First-principles data

Ba4GeBr10 in I4/m was studied in AM05, where its E_form equals -2.2 eV per atom. Within r²SCAN, La5P4Sb in R-3m is found to have an E_form of -1.8 eV per atom. Within SevenNet-0 (machine-learned potential), Ge2Zn2STe3 in P4/mmm is found to have an E_form of -0.2 eV per atom. Y2Ga2Sn2N in I4/mmm was studied in GGA-PBEsol, where its E_form equals -0.6 eV per atom. Au7AgCoSn3 in Imm2 was studied in HSE (remark: doubtful: it includes the strain energy of another functional's geometry), where its E_form equals 0.0 eV per atom. Within GGA-PBEsol, MnFe2SiGe in Pmm2 is found to have an E_form of -0.3 eV per atom. Within HSE, Sr4Al5La in P4/mmm is found to have an E_form of -0.1 eV per atom. Within r²SCAN, HfMnCoSn in F-43m is found to have an E_form of -0.1 eV per atom. Within PET-OMAD-S (machine-learned potential), V3In in Cmcm (remark: doubtful: it relaxed to a cell whose proportions differ from the given one's by over 8%) is found to have an E_form of 0.1 eV per atom. Within rSCAN, Cs3H2F in Cmcm (remark: doubtful: it includes the strain energy of another functional's geometry) is found to have an E_form of -1.1 eV per atom. Within GGA-PBEsol, Zr3Si5C8 in P3m1 is found to have an E_form of 0.0 eV per atom. Rh7Zn in Fm-3m was studied in PET-OMat-S (machine-learned potential), where its E_form equals -0.1 eV per atom. Within GGA-PBEsol, W4Cr3 in R-3m is found to have an E_form of 0.1 eV per atom. MgHg3STe3 in Pmm2 was studied in SOGGA (remark: doubtful: it includes the strain energy of another functional's geometry), where its E_form equals -0.3 eV per atom. HfFe2Al in Pm-3m was studied in TM (remark: doubtful: it includes the strain energy of another functional's geometry), where its E_form equals -0.3 eV per atom. Within PET-OMat-S (machine-learned potential), Rh2Pd in P-3m1 is found to have an E_form of 0.0 eV per atom. C5H13Cl3N2Mn in P21 was studied in r²SCAN+D3(BJ), where its E_form equals -0.5 eV per atom. Within r²SCAN, Y2Zr2O7 in C2/m is found to have an E_form of -3.8 eV per atom. Experiment gives Y2Zr2O7 (Fm-3m) a formation enthalpy of -985.18 kcal/mol (298 K). LuCo2As2 in I4/mmm was studied in r²SCAN, where its E_form equals -0.6 eV per atom. Within WC, CrInF6 in R-3 is found to have an E_form of -2.5 eV per atom. Within HSE, Sr2NiPd in P63/mmc is found to have an E_form of -0.3 eV per atom. Within r²SCAN, Ga2Al2B3P7 in R3m is found to have an E_form of -0.3 eV per atom. Within GGA-PBEsol, Ru8Cu in I4/mmm is found to have an E_form of 0.1 eV per atom. Cu4Cd3SnBi4 in P-43m was studied in r²SCAN, where its E_form equals 0.1 eV per atom.